First-principles data

At the HSE06 on r²SCAN geometries level, a Zn atom (bonded to 4 O; 3.10 Å from the defect) at interstitial H (charge -1; as H on metal; nearest metals In at 1.8 Å, In at 2.3 Å, Zn at 2.4 Å, Zn at 3.0 Å and Zn at 3.1 Å) in amorphous multicomponent oxide with In, Ga and Zn cations in a mole ratio of 2:1:1 (remark: such values missed their lab check; a learned potential made the glass; usually not the lowest form at this charge) shows a quadrupole coupling C_Q of ⁶⁷Zn of 21.0 MHz.
According to r²SCAN, one impact of a neutral 36 eV Ar atom on graphite(0001) (incident along the normal, aimed at a point 0.1 Å from the highest C atom, on a line that passes 0.10 Å from C at the top and 1.36 Å from C at the top, slab at 0 K, at the moment of the greatest force on the projectile) (remark: not checked against measurements; one trajectory, not a mean) has a potential energy (relative to the slab at rest and the projectile far away) of 18.37 eV.
According to HISS, a gold interstitial defect (Auᵢ) in monoclinic hafnium oxide in P2₁/c, no. 14 (total magnetic moment 1 μB for q = +2 and 0 μB for q = +1) (remark: one charge is never the lowest (negative U); one vibration describes it poorly; the host also self-traps holes; such barriers missed their lab check, and real ones can be far lower) has a classical capture barrier from the configuration-coordinate curves (hole capture at charge +1) of 0.35 eV and a Marcus capture barrier (hole capture at charge +1) of 0.09 eV.
According to optB88-vdW//rev-vdW-DF2, the cyclo[CCH₂CH₂CHCHCH₂CH₂CH] ring adsorbed on Si-terminated IrSi(011) (b < a < c setting) (remark: the same calculation in rev-vdW-DF2 missed its lab check) has a formation energy (against CH4(g) and H2(g)) of 7.27 eV.
According to HSE06-D3(BJ)//r²SCAN+rVV10, the reaction N-H* + Mo(NMe2)4 → N-Mo(NMe2)3* + HNMe2 (Mo(NMe2)4 = tetrakis(dimethylamido)molybdenum) on amorphous Si3N4 with 4.3 NH2 and 4.3 NH per nm² (1.16 nm² cell) (remark: not checked against measurements; its edge-sharing tetrahedra may be unusually reactive; one patch of a glass that a learned potential made; the slab has a lower form) has a reaction energy (from the separated reactants to the separated products) of -0.61 eV.
According to GGA-PBEsol, Ga,F-codoped polar orthorhombic ZrO₂ (Pca2₁) with Ga on 6.25% of cation sites and F on 3.12% of anion sites (stress-free, single Zr₃₀Ga₂O₆₂F₂ special quasirandom structure, collective polarization reversal through the Pbcm intermediate with oxygen crossing the cation planes) (remark: not checked against measurements) has a switching barrier of 121.8 meV per formula unit, an energy of the reversed state relative to the start, with the dopants left in place of 0.3 meV per formula unit and a spontaneous polarization (half the charge switched along c) of 70.1 μC/cm².
According to dielectric-dependent range-separated hybrid r²SCAN, N on S's site in free-standing monolayer MoS2 (2H) under 4% biaxial tension has a most stable charge with Fermi level in mid gap of 0.00 e, a highest stable charge of 1 e and a lowest stable charge of -1 e.
At the HSE level, oxygen vacancy in amorphous In–Ga–O (In:Ga = 1:2) (O environment 2In + 1Ga, 4-site mean) (remark: a learned potential made the glass; not checked against measurements) shows a lowest single-hop barrier (charge +2, the vacancy moves) of 0.57 eV.
At the ωB97X-D3(BJ) level, gaseous Al(C5Me5) (name: (pentamethylcyclopentadienyl)aluminium) shows a zero-point energy of 6.087 eV.
At the B2GP-PLYP-D3(BJ)//ωB97X-D3(BJ) level, the gas-phase ion-pair formation e⁻ + Ph → C6H4⁺ (SMILES c1ccccc#1) + H⁻ + e⁻ (parent molecule: phenyl radical) (remark: not checked against measurements) shows a thermochemical threshold energy at 0 K of 12.49 eV.
At the r²SCAN level, interstitial F at the coincidence interface of tetragonal MoSi₂(110) with N-terminated TiN(111) (solute coverage 1 atom per 0.71 nm², 4:9 coincidence cell, 0.1° rotation, TiN strained 0.9% and 0.6%) (remark: not checked against measurements; an idealized interface, with no sites tried inside the TiN) shows a segregation energy from an interstitial site in bulk MoSi2 (negative if bound) (most stable site) of -5.35 eV.
At the r²SCAN+rVV10 level, initially bare bixbyite Y2O3(111), after replacing 1.5 O per nm² by 2 Cl each (1.94 nm² cell) shows a number of broken back bonds in the cell of 0.0.